Calculated properties

Q: What does r2SCAN+rVV10 give for the band of the Si-O stretch of OH bonded to Si (mixed with the motion of the slab's own bonds; 4 modes per cell) at the reacting site after the step B-O-H* + HfCl4 → B-O-HfCl3* + HCl (earlier: BCl3 binds at O-H and loses Cl as HCl, then H2O replaces the grafted group's Cl with OH, releasing HCl (twice)) on OH-terminated α-cristobalite SiO$_{2}$(101) with 4.9 single Si-OH groups per nm² (cell covering 1.6 square nanometres) (remark: not checked against measurements; the product may have lower forms)?
A: The infrared intensity (per cell, field normal to the surface) is 150 km/mol.

Task: estimate the rev-vdW-DF2 result for the band of the rock of CH3 bonded to Mo and Si (the lower in wavenumber of 2 such; 3 modes per cell) at the reacting site before the step F* + SiMe3* → SiMe3F (earlier: SiMe3F dissociates at its bond to F) on clean Mo(110) (cell covering 1.1 square nanometres) (remark: not checked against measurements).
Answer: infrared intensity (per cell, field normal to the surface) 0.5 km/mol

Q: What does DFT-PBEsol give for the band of the antisymmetric N-H stretch of weakly hydrogen-bonded NH2 bonded to Al (2 modes per cell) at the reacting site after the step N-H* + N-Hf(NH2)3* → (N)2Hf(NH2)2* + NH3 (earlier: HfCl4 binds at N-H and loses Cl as HCl, then NH3 replaces the grafted group's Cl with NH2, releasing HCl (three times)) on AlN(10$\bar{1}$0) passivated with one NH$_{2}$ group on every outermost Al and one H atom on every outermost N (cell covering 0.9 square nanometres) (remark: not checked against measurements; the product may have lower forms; rough, from few k-points)?
A: The infrared intensity (per cell, summed over both in-plane directions) is 270 km/mol.

Task: estimate the DFT-PBEsol result for the band of the Si-H stretch of SiH bonded to three Si (one mode per cell) at the reacting site before the step Si-H* + B2H6 → Si-B2H5* + H2 on H-passivated Si(100)-2×1 surface made up of H–Si–Si–H dimers (cell covering 1.2 square nanometres) (remark: not checked against measurements).
Answer: infrared intensity (per cell, field normal to the surface) 14 km/mol

Q: What does DFT-PBEsol give for the band of the O-H stretch of OH bonded to In and Zr (mixed with the O-H stretch of OH bonded to Ga; one mode per cell) at the reacting site after the step O-ZrCl3* + H2O → O-ZrCl2(OH)* + HCl (earlier: ZrCl4 binds at O-H and loses Cl as HCl) on amorphous InGaZnO$_{4}$ surface carrying 6.9 × 10¹⁴ OH/cm² (cell covering 1.2 square nanometres) (remark: not checked against measurements; one small patch, and a learned potential made the glass; other bonds also changed, which the equation doesn't show; the product may have lower forms; rough, from few k-points)?
A: The infrared intensity (per cell, summed over both in-plane directions) is 92 km/mol.

Task: estimate the r2SCAN+rVV10 result for the band of the scissor of NH2 bonded to Hf and Si (one mode per cell) at the reacting site before the step N-Hf(NH2)(NEtMe)2* + NH3 → N-Hf(NH2)2(NEtMe)* + HNEtMe (earlier: Hf(NEtMe)4 binds at N-H and loses NEtMe as HNEtMe, then NH3 replaces the grafted group's NEtMe with NH2, releasing HNEtMe) on β-Si3N4(0001) with 6.0 NH2 and 6.0 NH per nm² (1.5 nm² cell) (remark: not checked against measurements).
Answer: infrared intensity (per cell, field normal to the surface) 3.8 km/mol

Q: What does rev-vdW-DF2 give for the band of the antisymmetric Hf-O stretch of OH bonded to two Hf (one mode per cell) at the reacting site before the step O-H* + O-HfCl3* → (O)2HfCl2* + HCl (earlier: HfCl4 binds at O-H and loses Cl as HCl) on amorphous HfO$_{2}$ surface carrying 6.7 × 10¹⁴ OH/cm² (cell covering 1.2 square nanometres) (remark: not checked against measurements; one small patch, and a learned potential made the glass)?
A: The infrared intensity (per cell, field normal to the surface) is 31 km/mol.

Q: What does rev-vdW-DF2 give for the band of the C-C stretch of CH bonded to two C and Ir (mixed with the C-C stretch of C bonded to three C; one mode per cell) at the reacting site after the step Pt(MeCp)Me3 → Pt(MeCp)Me2* + Me* on clean Ir(111) (cell covering 1.0 square nanometres) (remark: not checked against measurements; other bonds also changed, which the equation doesn't show; the product may have lower forms)?
A: The infrared intensity (per cell, field normal to the surface) is 0.0 km/mol.